{"compound": "decomposition of surface-bound CH₂CF₂ to surface-bound CHCF₂ and hydrogen adatom on Rh(100)", "method": "harmonic transition-state theory on optB88-vdW//rev-vdW-DF2", "remark": "the same calculation in rev-vdW-DF2 missed its lab check on barriers", "log10 of the forward rate constant in s⁻¹ (200 °C)": 7.8, "log10 of the forward rate constant in s⁻¹ (300 °C)": 8.7, "log10 of the forward rate constant in s⁻¹ (400 °C)": 9.3, "log10 of the backward rate constant in s⁻¹ (300 °C, per site at unit coverages)": 8.1, "log10 of the reaction probability per collision from the gas (300 °C)": 0.0}
{"compound": "HCOOH(ads) → CHOH(ads) + O(ads) on Ru(0001) at a CH₂CHCH₂ precoverage of 2.9 nm⁻²", "system": "1.02 nm² of surface per periodic cell", "method": "harmonic transition-state theory on rev-vdW-DF2", "remark": "this method missed its lab check on clean surfaces' barriers", "log10 of the forward rate constant in s⁻¹ (200 °C)": 5.7, "log10 of the forward rate constant in s⁻¹ (300 °C)": 6.8, "log10 of the forward rate constant in s⁻¹ (400 °C)": 7.7}
{"compound": "the reaction IrO(Cp)* → IrO* + (Cp)* on Ir(100)", "method": "harmonic transition-state theory on RPBE//rev-vdW-DF2", "remark": "an adsorbate's ring lies on the surface, and has nearly left its metal", "log10 of the forward rate constant in s⁻¹ (200 °C)": 10.1, "log10 of the forward rate constant in s⁻¹ (300 °C)": 10.6, "log10 of the forward rate constant in s⁻¹ (400 °C)": 11.0}
{"compound": "NbCl₄–Cl bond-breaking step NbCl₅* → NbCl₄* + Cl* on Si-terminated NbSi₂(101̄2) with 3.3 N(CH₃)₂ nm⁻² preadsorbed", "system": "1.53 nm² of surface per periodic cell", "method": "harmonic transition-state theory on optB88-vdW//rev-vdW-DF2", "remark": "the same calculation in rev-vdW-DF2 missed its lab check on clean surfaces' barriers; the layer rearranges into a higher form than its reference, and a lower one may exist; the saddle has no imaginary mode on a rigid slab; the surface itself rearranges; the search may have missed a lower arrangement of the layer; may be too fast, as any rise to the separated fragments isn't counted", "log10 of the forward rate constant in s⁻¹ (200 °C)": 11.2, "log10 of the forward rate constant in s⁻¹ (300 °C)": 11.5, "log10 of the forward rate constant in s⁻¹ (400 °C)": 11.7}
{"compound": "Al–Cl bond cleavage in Al(CH₃CH(CH₂)CH₃)3Cl* to give Al(CH₃CH(CH₂)CH₃)3* and Cl* on the Al-terminated (100) surface of NiAl", "method": "harmonic transition-state theory on optB88-vdW//rev-vdW-DF2", "remark": "the same calculation in rev-vdW-DF2 missed its lab check on barriers; no saddle was found on the path", "log10 of the forward rate constant in s⁻¹ (200 °C)": 8.6, "log10 of the forward rate constant in s⁻¹ (300 °C)": 9.7, "log10 of the forward rate constant in s⁻¹ (400 °C)": 10.4, "log10 of the backward rate constant in s⁻¹ (300 °C, per site at unit coverages)": 7.1}
{"compound": "cleavage of one Al–N(CH₃)₂ bond in adsorbed Al(N(CH₃)₂)3 to give Al(N(CH₃)₂)2* + N(CH₃)₂* on the Al-terminated RuAl(100) slab precovered by 11.2 F atoms per nm²", "system": "1.61 nm² of surface per periodic cell", "method": "harmonic transition-state theory on RPBE//rev-vdW-DF2", "remark": "the layer rearranges into a higher form than its reference, and a lower one may exist; the barrier may be too high, as the path starts above the reactants' lowest state; the search may have missed a lower arrangement of the layer; may be too fast, as any rise to the separated fragments isn't counted", "log10 of the forward rate constant in s⁻¹ (200 °C)": 12.3, "log10 of the forward rate constant in s⁻¹ (300 °C)": 12.9, "log10 of the forward rate constant in s⁻¹ (400 °C)": 13.1}
{"compound": "the reaction Al(Me-amd)Cl* → Al(Me-amd)* + Cl* on Al/Cu-terminated θ-CuAl2(101)", "system": "Me-amd: N,N'-dimethylacetamidinate", "method": "harmonic transition-state theory on optB88-vdW//rev-vdW-DF2", "remark": "the same calculation in rev-vdW-DF2 missed its lab check on barriers", "log10 of the forward rate constant in s⁻¹ (200 °C)": 9.7, "log10 of the forward rate constant in s⁻¹ (300 °C)": 10.4, "log10 of the forward rate constant in s⁻¹ (400 °C)": 10.8, "log10 of the backward rate constant in s⁻¹ (300 °C, per site at unit coverages)": 13.0}
{"compound": "the reaction Mo((CH3)3CN)2(N(CH3)2)* → Mo((CH3)3CN)2* + N(CH3)2* on Mo/Si-terminated tetragonal MoSi2(110)", "method": "harmonic transition-state theory on rev-vdW-DF2", "remark": "this method missed its lab check on barriers", "log10 of the forward rate constant in s⁻¹ (200 °C)": 9.3, "log10 of the forward rate constant in s⁻¹ (300 °C)": 10.0, "log10 of the forward rate constant in s⁻¹ (400 °C)": 10.6, "log10 of the backward rate constant in s⁻¹ (300 °C, per site at unit coverages)": 6.7}
{"compound": "H₂* → 2 H* on PF₃-precovered Mo(110) (3.6 PF₃/nm²)", "system": "1.12 nm² of surface per periodic cell", "method": "harmonic transition-state theory on RPBE//rev-vdW-DF2", "remark": "it may split as it lands", "log10 of the forward rate constant in s⁻¹ (200 °C)": 8.9, "log10 of the forward rate constant in s⁻¹ (300 °C)": 9.6, "log10 of the forward rate constant in s⁻¹ (400 °C)": 10.2}
{"compound": "the reaction Co(Me-amd)2* + H* → Co(Me-amd)* + HMe-amd* on Co/Si-terminated CoSi2(110)", "system": "HMe-amd: N,N'-dimethylacetamidine, Me-amd: N,N'-dimethylacetamidinate", "method": "harmonic transition-state theory on rev-vdW-DF2", "remark": "this method missed its lab check on barriers; the saddle is only one stage's, and another may be higher; DFT didn't follow the whole path", "log10 of the forward rate constant in s⁻¹ (200 °C, per site at unit coverages)": 2.1, "log10 of the forward rate constant in s⁻¹ (300 °C, per site at unit coverages)": 4.1, "log10 of the forward rate constant in s⁻¹ (400 °C, per site at unit coverages)": 5.5, "log10 of the backward rate constant in s⁻¹ (300 °C, per site at unit coverages)": -15.3}
{"compound": "F atom transfer from adsorbed Al(C₂H₅)F to the Al-terminated Ni₂Al₃(101̄1) surface, leaving Al(C₂H₅)*", "method": "harmonic transition-state theory on rev-vdW-DF2", "remark": "this method missed its lab check on barriers", "log10 of the forward rate constant in s⁻¹ (200 °C)": 11.0, "log10 of the forward rate constant in s⁻¹ (300 °C)": 11.3, "log10 of the forward rate constant in s⁻¹ (400 °C)": 11.5, "log10 of the backward rate constant in s⁻¹ (300 °C, per site at unit coverages)": 8.8}
{"compound": "SiH₄* dissociation to SiH₃* and H* on the Ni/Si-terminated NiSi(111) surface at a preadsorbed CO coverage of 8.6 nm⁻²", "system": "1.16 nm² of surface per periodic cell", "method": "harmonic transition-state theory on r²SCAN+rVV10//rev-vdW-DF2", "remark": "the same calculation in rev-vdW-DF2 missed its lab check on clean surfaces' barriers; the surface itself rearranges; the layer rearranges into a higher form than its reference, and a lower one may exist; the barrier may be too low, as DFT didn't follow the whole path", "log10 of the forward rate constant in s⁻¹ (200 °C)": -0.2, "log10 of the forward rate constant in s⁻¹ (300 °C)": 1.8, "log10 of the forward rate constant in s⁻¹ (400 °C)": 3.2, "log10 of the backward rate constant in s⁻¹ (300 °C, per site at unit coverages)": -0.3, "log10 of the reaction probability per collision from the gas (300 °C, if the layer doesn't block it)": -10.3}
{"compound": "reaction Hf(CH3)(NH3)Cp2* → Hf(NH3)Cp2* + CH3* on Hf/N-terminated HfN(100)", "method": "harmonic transition-state theory on optB88-vdW//rev-vdW-DF2", "remark": "the same calculation in rev-vdW-DF2 missed its lab check on barriers; only an estimate, as no saddle converged", "log10 of the forward rate constant in s⁻¹ (200 °C)": 8.1, "log10 of the forward rate constant in s⁻¹ (300 °C)": 8.9, "log10 of the forward rate constant in s⁻¹ (400 °C)": 9.6, "log10 of the backward rate constant in s⁻¹ (300 °C, per site at unit coverages)": -1.9}